First-principles data

* GeO2 on Ge(001), model's only Ge atom bonded to two Ge, one H and one O in the Ge in a stack: PBEsol on HSE06 geometries (remark: atoms' shifts narrowly missed their lab check; one small model of the interface) initial-state Ge 2p binding-energy shift (relative to the mean line inside the Ge) -0.18 eV
* bixbyite lanthanum oxide, Ruᵢ defect: DD-RSH-CAM (remark: a lower state may be missing; less sure for a partly filled d or f shell; r2SCAN misplaces the host's 4f levels; the host's gap may be too wide; this method missed its lab check) transition level (4+/3+) above E_v 2.00 eV, transition level (4+/3+) below E_c 4.22 eV, triple donor level (3+/2+) above E_v 2.80 eV, triple donor level (3+/2+) below E_c 3.41 eV, double donor level (2+/+) above E_v 4.24 eV, double donor level (2+/+) below E_c 1.98 eV
* 4H-SiC (space group P63mc), Si on C's site next to Si on C's site, 4H polytype, charge +1, spin 1/2, on the hexagonal site of C and the hexagonal site of C, about Cs symmetry, nucleus: Si with 2 C at 1.81 Å and 2 Si at 2.17 Å, 2.17 Å from the atom with the most spin: r2SCAN on HSE06 geometries (remark: the isotropic part lacks core polarization) ²⁹Si isotropic hf coupling (A_xx + A_yy + A_zz)/3 -38.0 MHz, b(²⁹Si) (A∥ = a + 2b) -23.1 MHz
* m-zirconia, Ti_Zr-N_O pair, charge +2, spin 1/2, on the O site with 3 Zr at a mean 2.09 Å, about C1 symmetry, nucleus: Zr with 6 O at 2.05 to 2.27 Å and 1 N at 2.37 Å, 2.37 Å from the atom with the most spin: DD-PBE0 on HSE06 geometries (remark: hardly checked against measurements for such a metal; the isotropic part is numerically unsure by about 3 MHz; the isotropic part lacks core polarization) ⁹¹Zr isotropic hyperfine coupling constant 6.09 MHz
* Cl at the coincidence interface of Ru(0001) with two sheets of graphene, energetically preferred site, 0.82 nm² of interface per solute atom, supercell of 13:16 surface unit cells, rotated 13.9°, graphene strain -1% and -1%: r2SCAN+rVV10 (remark: an idealized interface, with no sites tried inside the graphene) smallest Cl-Ru spacing around the Cl solute 2.33 Å, smallest Cl-C spacing around the Cl solute 2.84 Å, net atomic charge of the Cl solute (Bader) -0.52 e, Hirshfeld magnetic moment of the Cl solute 0.00 μB, Voronoi volume V_V of solute Cl 15.5 Å³
* non-crystalline In-Ga oxide of metal composition In:Ga = 1:1, Ga atom (with a share of the trapped electrons; neighbours O at 1.90, 1.90, 1.93 and 1.95 Å; nearest metal In at 2.96 Å; 1.85 Å from the defect) at an O vacancy (charge 0; the missing O was bonded to 3 In and 1 Ga; nearest metals In at 1.7 Å, Ga at 1.8 Å, In at 2.2 Å, In at 2.6 Å and Ga at 3.0 Å): r2SCAN meta-GGA (remark: such values missed their lab check; a learned potential made the glass) C_Q(⁷¹Ga) -9.3 MHz, quadrupolar asymmetry 0.63
* HfZrO4 (space group Pc), F on O's site next to Si on Hf's site, polar orthorhombic phase, Hf and Zr in alternate (001) planes, charge 0, spin 1/2, on the O site with 2 Hf and 1 Zr at a mean 2.11 Å, about C1 symmetry, nucleus: O with 1 Hf at 2.09 Å and 2 Zr at 2.09 to 2.17 Å, 2.53 Å from the atom with the most spin: DD-PBE0 on HSE06 geometries (remark: this charge is never the stable one) isotropic ¹⁷O hyperfine constant A_iso -33.0 MHz, anisotropic ¹⁷O hyperfine coupling constant b (A∥ = a + 2b) -4.39 MHz, ¹⁷O quadrupolar coupling constant C_Q 1.39 MHz, spin density integrated over the atom's Voronoi cell 0.043 electrons
* hydroxylated α-Al2O3(0001), with 15.3 bridging OH per nm², reaction O-H* + PCl3 → O-PCl2* + HCl (first ligand exchange), 1.37 nm² cell: RPBE//r2SCAN+rVV10 (remark: not checked against measurements) reactant adsorption energy (negative if bound) 0.21 eV, E(separated products) − E(separated reactants) 0.25 eV, ΔE from infinitely separated reactants to infinitely separated products for the best of the sites tested 0.12 eV, energy of reaction with all products still adsorbed, relative to the isolated reactants 0.16 eV, gaseous product desorption energy 0.10 eV
* a 2-atom Co cluster on Si(100)-(2×1), with one OH and one H on each dimer, and every OH on the same side of the row, lowest form found, including any reaction with the surface: r2SCAN+rVV10 (remark: an atom lies within the surface; it reacts with the surface, and a lower structure may well be missing) closest Co···Co contact within the cluster 2.61 Å, nearest-neighbor distance to a surface H atom 1.73 Å, net atomic charge summed over the cluster, Bader method -0.64 e, cluster net spin magnetic moment from Hirshfeld analysis 1.8 μB, E_adh (vs. isolated cluster at its as-adsorbed geometry, positive if bound) 5.28 eV
* monoclinic gallium oxide, V_Ga-Ca_Ga pair, charge -1, spin 1/2, on the Ga site with 4 O at a mean 1.84 Å and the Ga site with 6 O at a mean 2.00 Å, about C1 symmetry, nucleus: O with 1 O at 1.30 Å, 1 Ga at 2.18 Å and 1 Ca at 2.37 Å, with the most spin: r2SCAN on HSE06 geometries (remark: in a test radical the isotropic part was over 25% off the all-electron value) isotropic ¹⁷O hyperfine constant A_iso -68.3 MHz, anisotropic ¹⁷O hyperfine coupling constant b (A∥ = a + 2b) -82.9 MHz
* short-circuited TiN(111)/wz-Al₀.₆₇Sc₀.₃₃N(0001)/TiN(111) heterostructure with each electrode terminated by its Ti plane, 8 cation planes thick, ordered alloy with zigzag chains of the rarer cation, rock-salt TiN strained to fit the film, abrupt single-domain model, with Al in place of all the outermost cations at its top interface, polarized toward the top interface: PBEsol on r2SCAN+rVV10 geometries (remark: the same calculation in HSE06 missed its lab check; the electrode is strained by up to 5.6%) conduction-band offset from the electrode Fermi level (P away from the interface) 0.42 eV, electron Schottky barrier height with polarization pointing toward the interface 1.39 eV, depth of the valence-band maximum below the electrode Fermi level (P away from the interface) 2.42 eV, hole Schottky barrier height with polarization pointing toward the interface 1.45 eV
* zinc-blende SiGe (space group F-43m), Mn on Si's site, an ordered alloy, charge -1, spin 2, about Cs symmetry, nucleus: Mn with 4 Ge at 2.46 to 2.52 Å, part of the defect and with the most spin: PBEsol on HSE06 geometries (remark: transition-metal guests' couplings missed their lab check; may be spin-contaminated; the orbital term is left out, and may be large) A_iso(⁵⁵Mn) -33.1 MHz, axial hyperfine constant b(⁵⁵Mn) (A∥ = A_iso + 2b) -7.54 MHz
* β-Si3N4(10-10) with 4.5 NH2 and 4.5 NH per nm², band of the symmetric C-H stretch of CH3 bonded to N (the lower in wavenumber of 2 such; one mode per cell) at the reacting site after the step N-H* + Hf(NMe2)4 → N-Hf(NMe2)3* + HNMe2, 1.3 nm² cell: DFT (PBEsol) (remark: such values missed their lab check in r2SCAN+rVV10; the product may have lower forms) vibrational frequency in the harmonic approximation 2794 cm-1
* SiH₂I₂* ⟶ SiHI₂* + H* on a 15.8 nm⁻² Si-precovered, Si-terminated PtSi(011) surface (b < a < c), simulation cell of 1.58 nm² in the surface plane: optB88-vdW//rev-vdW-DF2 (remark: not checked against measurements; the surface itself rearranges; the layer rearranges into a lower form than its reference; an adsorbed state may be short-lived; the search may have missed a lower arrangement of the layer) surface reaction energy ΔE, each adsorbate in its own cell -1.44 eV
* interstitial C near the interface of SiO2 on 4H-SiC(1-100), 6.2 Å into the 4H-SiC from interface 2, bonded to 1 C + 2 Si at charge +2, bonded to 4 Si at charge -2: r2SCAN meta-GGA (remark: one site in one model; shallow levels aren't counted; the defect moves or rebonds away from this site; its depth differs with its charge) most stable defect charge state at the valence-band edge of 4H-SiC 2 e, lowest-formation-energy charge state at the 4H-SiC conduction band minimum -2 e
* non-crystalline In-Zn oxide of metal composition In:Zn = 1:2, In atom (bonded to 5 O; to 6 O without the defect; 2.79 Å from the defect) at an O vacancy holding one H (charge -1; as H on metal; the missing O was bonded to 3 In and 2 Zn; nearest metals In at 1.8 Å, Zn at 2.1 Å, In at 2.3 Å, In at 2.8 Å and Zn at 2.9 Å): LAK on r2SCAN geometries (remark: such values missed their lab check, which had only other elements; a learned potential made the glass; it may ionize in a larger cell; metals trap two of the electrons, and in HSE06 such forms are almost never as stable as charge +1; the sign means little, as η is near 1) ¹¹⁵In quadrupolar coupling constant C_Q -188 MHz